{"compound": "the aqueous cleavage of the Si-N bond of Si(NH2)2F-NHSiH3 (a cluster model of silicon nitride) by water (helped by acetic acid)", "system": "3 further explicit waters, etchant at 1 mol/L, associative path", "method": "ωB97M-V/SMD//B3LYP-D4", "remark": "this method missed its lab check; probably overstates the barrier, as another protonated group would leave first; ωB97M-V's Si-N barriers are far below those from measured etch rates", "Gibbs energy of activation at 25 °C taken as the largest increase from the reactants or any preceding minimum on or off the reaction path [kJ mol⁻¹]": 34.1, "log10 of the Eyring rate constant per bond (s⁻¹) at 25 °C and 1 M etchant": 6.8}
{"compound": "cleavage by aqueous H3PO4 of the Si–N bond of Si(NH2)2-NH in cyclic Si(NH2)2NH(SiH2NH)2, a cluster model for silicon nitride", "system": "3 additional explicit H₂O, etchant at 1 mol L⁻¹, associative reaction path", "method": "ωB97M-V/SMD//B3LYP-D4", "remark": "this method missed its lab check; ωB97M-V's Si-N barriers are far below those from measured etch rates", "Δ‡G at 25 °C (greatest increase from the reactants or any preceding local minimum) [kJ mol⁻¹]": 13.8, "log10 of the Eyring rate constant per bond (s⁻¹) at 25 °C and 1 M etchant": 10.4}
{"compound": "the aqueous cleavage of the Si-N bond of Si(NH2)2F-NH2 (a cluster model of silicon nitride) by HF", "system": "3 further explicit waters, etchant at 1 mol/L, associative path", "method": "r2SCAN-D4/SMD//B3LYP-D4", "remark": "this method missed its lab check; ωB97M-V's Si-N barriers are far below those from measured etch rates", "Δ‡G at 25 °C (greatest increase from the reactants or any preceding local minimum) [kJ mol⁻¹]": 28.7, "log10 of the Eyring rate constant per bond (s⁻¹) at 25 °C and 1 M etchant": 7.8}
{"compound": "the aqueous cleavage of the Si-O bond of Si(CH2Cl)(OH)2-OSiH3 (a cluster model of a low-k film or a silane's monolayer) by F⁻", "system": "3 further explicit waters, etchant at 1 mol/L, associative path", "method": "ωB97M-V/SMD//B3LYP-D4", "remark": "this method missed its lab check", "Δ‡G at 25 °C (greatest increase from the reactants or any preceding local minimum) [kJ mol⁻¹]": 61.9, "log10 of the Eyring rate constant per bond (s⁻¹) at 25 °C and 1 M etchant": 1.9, "log k_2 (Eyring, per bond, k_2 in M⁻¹ s⁻¹, 25 °C, infinite dilution)": 1.9}
{"compound": "aqueous cleavage of the Si-O bond of Si(CH3)3-OSiH3 (a cluster model of a low-k organosilicate) by water (helped by H2PO4⁻)", "system": "microsolvated by 3 additional H2O, c(etchant) = 1 mol/L, direct path without an adduct", "method": "ωB97M-V/C-PCM//B3LYP-D4", "remark": "this method missed its lab check", "Δ‡G at 25 °C (greatest increase from the reactants or any preceding local minimum) [kJ mol⁻¹]": 151.2, "log10 of the Eyring rate constant per bond (s⁻¹) at 25 °C and 1 M etchant": -13.7}
{"compound": "aqueous oxidation of the Si-P bond of SiH2(OH)-PH2 (a cluster model of phosphorus-doped silicon) by H2O2", "system": "explicit solvation by 3 extra waters, 1 molar etchant, oxidation in more than one elementary step", "method": "PBE0-D3(BJ)/SMD//B3LYP-D4", "remark": "this method missed its lab check; leaves out a competing branch in which the oxidant splits", "Δ‡G at 25 °C (greatest increase from the reactants or any preceding local minimum) [kJ mol⁻¹]": 87.7, "log10 of the Eyring rate constant per bond (s⁻¹) at 25 °C and 1 M etchant": -2.6}
{"compound": "aqueous cleavage of the Si-P bond of SiH2(OH)-PH2 (a cluster model of phosphorus-doped silicon) by HF", "system": "3 additional explicit waters, etchant concentration 1 mol/L, associative mechanism, alternative to the lowest-energy path located", "method": "DLPNO-CCSD(T)/CBS//B3LYP-D4 plus ωB97M-V/SMD solvation", "remark": "this method missed its lab check", "Δ‡G at 25 °C (greatest increase from the reactants or any preceding local minimum) [kJ mol⁻¹]": 68.4}
{"compound": "the aqueous cleavage of the Hf-O bond of Hf(OH)3-OY(OH)2(H2O) (a cluster model of doped or mixed HfO2) by HF2⁻", "system": "3 further explicit waters, etchant at 1 mol/L, a path on which the metal first binds the new group", "method": "ωB97M-V/SMD//B3LYP-D4", "remark": "this method missed its lab check; rough, as its top isn't a saddle; the metal has fewer neighbors than in many solids, so may react far more easily than its film; the metal may hold too few waters; ωB97M-V's barriers on metals are below measured ones; forms with a further bridge, which can be much lower, were left out", "Δ‡G at 25 °C (greatest increase from the reactants or any preceding local minimum) [kJ mol⁻¹]": 53.8, "log10 of the Eyring rate constant per bond (s⁻¹) at 25 °C and 1 M etchant": 3.4}
{"compound": "the aqueous cleavage of the Ge-Si bond of GeH(GeH3)2-SiH3 (a cluster model of SiGe) by HF2⁻", "system": "3 further explicit waters, etchant at 1 mol/L, an alternative to the lowest path found, direct path with no adduct", "method": "LC-ωPBE-D3(BJ)/SMD//B3LYP-D4", "remark": "this method missed its lab check; ωB97M-V's barriers for Ge and SiGe are far above those from measured etch rates", "Δ‡G at 25 °C (greatest increase from the reactants or any preceding local minimum) [kJ mol⁻¹]": 196.1}
{"compound": "Si-C bond-breaking step in wet etching of low-k OSG (modeled by the SiF3-CH3 cluster) by aqueous F⁻", "system": "no further explicit waters, etchant at 1 mol/L, associative path", "method": "ωB97M-V/C-PCM//B3LYP-D4", "remark": "this method missed its lab check; rough, as its top isn't a saddle; B3LYP-D4 and ωB97M-V disagree, so the saddle may be misplaced; with so few waters the separated reactants lie too high, so the etchant seems too reactive", "Δ‡G at 25 °C (greatest increase from the reactants or any preceding local minimum) [kJ mol⁻¹]": 247.1, "log10 of the Eyring rate constant per bond (s⁻¹) at 25 °C and 1 M etchant": -30.5}
{"compound": "cleavage of the Ge–H bond in the GeH(SiH3)(OH)–H cluster model of SiGe by OH⁻ in aqueous solution", "system": "3 additional explicit waters, etchant concentration 1 mol/L, associative mechanism, alternative to the lowest-energy path located", "method": "LC-ωPBE-D3(BJ)/SMD//B3LYP-D4", "remark": "this method missed its lab check; ωB97M-V's barriers for Ge and SiGe are far above those from measured etch rates", "Δ‡G at 25 °C (greatest increase from the reactants or any preceding local minimum) [kJ mol⁻¹]": 115.9}
{"compound": "cleavage of the Si–Si bond in the Si cluster model Si(OH)F2-SiH3 by HF in water", "system": "3 additional explicit waters, etchant concentration 1 mol/L, associative mechanism, alternative to the lowest-energy path located", "method": "ωB97M-V/SMD//B3LYP-D4", "remark": "this method missed its lab check", "Δ‡G at 25 °C (greatest increase from the reactants or any preceding local minimum) [kJ mol⁻¹]": 96.5}